First-principles data

Ag1 Mg1 Sb1 in I-4c2, no. 120 was studied in Boltzmann equation in r2SCAN, where its mean fractional phonon linewidth ⟨Γ/ω⟩ at T = 300 K from r²SCAN equals 8.0 %. CaGd2O4 in Fd-3m was studied in Boltzmann equation in r2SCAN, where its mean fractional phonon linewidth ⟨Γ/ω⟩ at T = 300 K from r²SCAN equals 2.0 %. Within Boltzmann equation in r2SCAN, As1 Cl4 Cs1 in P21/c, no. 14 (temperature: 300) (remark: relaxed again into space group Pbcm) is found to have a mean fractional phonon linewidth ⟨Γ/ω⟩ at T = 300 K from r²SCAN of 15.3 %. Within Boltzmann equation in r2SCAN, Ca4 O5 Zn1 in I4, no. 79 is found to have a mean fractional phonon linewidth ⟨Γ/ω⟩ at T = 300 K from r²SCAN of 11.6 %. Within Boltzmann equation in r2SCAN, Ba1 Cu2 Te2 in Pnma, no. 62 is found to have a mean fractional phonon linewidth ⟨Γ/ω⟩ at T = 300 K from r²SCAN of 12.3 %. Within Boltzmann equation in r2SCAN, ordered HgSe0.75S0.25 in Pmn21, no. 31 is found to have a mean fractional phonon linewidth ⟨Γ/ω⟩ at T = 300 K from r²SCAN of 14.3 %. α-LiAlH4 was studied in Boltzmann equation in r2SCAN, where its mean fractional phonon linewidth ⟨Γ/ω⟩ at T = 300 K from r²SCAN equals 11.3 %. Within Boltzmann equation in r2SCAN+rVV10, In1 S3 Sc1 in Cmc21, no. 36 is found to have a mean fractional phonon linewidth ⟨Γ/ω⟩ at T = 300 K from r²SCAN of 1.8 %. Within Boltzmann equation in r2SCAN, Ag2 Hg1 Se3 Sn1 Te1 in Cm, no. 8 is found to have a mean fractional phonon linewidth ⟨Γ/ω⟩ at T = 300 K from r²SCAN of 9.4 %. Cu2CdSnTe2Se2 in C2 (temperature: 300) was studied in Boltzmann equation in r2SCAN, where its mean fractional phonon linewidth ⟨Γ/ω⟩ at T = 300 K from r²SCAN equals 2.8 % and its off-diagonal share of κ_lat at 300 K with the r2SCAN meta-GGA equals 2.10 %. Within Boltzmann equation in r2SCAN, Br6 Li3 Lu1 in C2, no. 5 is found to have a mean fractional phonon linewidth ⟨Γ/ω⟩ at T = 300 K from r²SCAN of 29.7 %. Cd1 F4 Sr1 in I41/a, no. 88 was studied in Boltzmann equation in r2SCAN, where its mean fractional phonon linewidth ⟨Γ/ω⟩ at T = 300 K from r²SCAN equals 9.8 %. H6 Li2 Pt1 in Fm-3m, no. 225 was studied in Boltzmann equation in r2SCAN, where its mean fractional phonon linewidth ⟨Γ/ω⟩ at T = 300 K from r²SCAN equals 54.6 %. Ca1 Gd2 Te4 in I-42d, no. 122 (temperature: 300) was studied in Boltzmann equation in r2SCAN, where its mean fractional phonon linewidth ⟨Γ/ω⟩ at T = 300 K from r²SCAN equals 6.4 % and its off-diagonal share of κ_lat at 300 K with the r2SCAN meta-GGA equals 45.05 %. Ni1 O4 V1 in C2/c, no. 15 (temperature: 300) was studied in Boltzmann equation in r2SCAN, where its mean fractional phonon linewidth ⟨Γ/ω⟩ at T = 300 K from r²SCAN equals 1.4 % and its off-diagonal share of κ_lat at 300 K with the r2SCAN meta-GGA equals 2.96 %. Within Boltzmann equation in r2SCAN, orthorhombic Ag8SiS6 is found to have a mean fractional phonon linewidth ⟨Γ/ω⟩ at T = 300 K from r²SCAN of 40.2 %. Al4 Fe2 O9 in P-3c1, no. 165 (temperature: 300) was studied in Boltzmann equation in r2SCAN, where its mean fractional phonon linewidth ⟨Γ/ω⟩ at T = 300 K from r²SCAN equals 1.3 % and its off-diagonal share of κ_lat at 300 K with the r2SCAN meta-GGA equals 5.96 %. Gd1 O4 V2 in I41/amd, no. 141 was studied in Boltzmann equation in r2SCAN, where its mean fractional phonon linewidth ⟨Γ/ω⟩ at T = 300 K from r²SCAN equals 1.4 %. Within Boltzmann equation in r2SCAN, Ca3Ga3TaSi2O14 in P321 is found to have a mean fractional phonon linewidth ⟨Γ/ω⟩ at T = 300 K from r²SCAN of 13.4 %. Bi1 Cu1 Te2 in Pnma, no. 62 was studied in Boltzmann equation in r2SCAN+rVV10, where its mean fractional phonon linewidth ⟨Γ/ω⟩ at T = 300 K from r²SCAN equals 3.1 %. YSAG (Y3Sc2Al3O12) was studied in Boltzmann equation in r2SCAN, where its mean fractional phonon linewidth ⟨Γ/ω⟩ at T = 300 K from r²SCAN equals 1.5 %. In1 La1 O1 in P4/nmm, no. 129 (temperature: 300) was studied in Boltzmann equation in r2SCAN, where its mean fractional phonon linewidth ⟨Γ/ω⟩ at T = 300 K from r²SCAN equals 7.0 % and its off-diagonal share of the lattice thermal conductivity at 300 K from r2SCAN Boltzmann transport equals 4.29 %. ordered Sr0.75Ca0.25O in Pm-3m, no. 221 was studied in Boltzmann equation in r2SCAN, where its mean fractional phonon linewidth ⟨Γ/ω⟩ at T = 300 K from r²SCAN equals 20.9 %. C2 O6 Ti1 in P21/c, no. 14 was studied in Boltzmann equation in r2SCAN, where its mean fractional phonon linewidth ⟨Γ/ω⟩ at T = 300 K from r²SCAN equals 8.5 %. O5 Pb2 W1 in C2/m, no. 12 was studied in Boltzmann equation in r2SCAN, where its mean fractional phonon linewidth ⟨Γ/ω⟩ at T = 300 K from r²SCAN equals 20.8 %. Within Boltzmann equation in r2SCAN, C1 Hf3 Pd1 in Cmcm, no. 63 is found to have a mean fractional phonon linewidth ⟨Γ/ω⟩ at T = 300 K from r²SCAN of 0.6 %. NaVO2(SeO4)·H2O in P21/c, no. 14 was studied in Boltzmann equation in r2SCAN, where its mean fractional phonon linewidth ⟨Γ/ω⟩ at T = 300 K from r²SCAN equals 10.7 %. Within Boltzmann equation in r2SCAN, C2 Ho2 Te1 in C2/m, no. 12 (temperature: 300) is found to have a mean fractional phonon linewidth ⟨Γ/ω⟩ at T = 300 K from r²SCAN of 1.6 % and an off-diagonal share of the lattice thermal conductivity at 300 K from r2SCAN Boltzmann transport of 1.00 %. Ba2 In2 O5 in Pbca, no. 61 was studied in Boltzmann equation in r2SCAN, where its mean fractional phonon linewidth ⟨Γ/ω⟩ at T = 300 K from r²SCAN equals 8.7 %. Within Boltzmann equation in r2SCAN, Au1 Gd1 Te2 in P-421m, no. 113 is found to have a mean fractional phonon linewidth ⟨Γ/ω⟩ at T = 300 K from r²SCAN of 35.9 %. kesterite Cu2ZnSnSe4 was studied in Boltzmann equation in r2SCAN, where its mean fractional phonon linewidth ⟨Γ/ω⟩ at T = 300 K from r²SCAN equals 2.6 %. Within Boltzmann equation in r2SCAN+rVV10, Br6 Fe1 Ir1 in P-31c, no. 163 is found to have a mean fractional phonon linewidth ⟨Γ/ω⟩ at T = 300 K from r²SCAN of 1.6 %.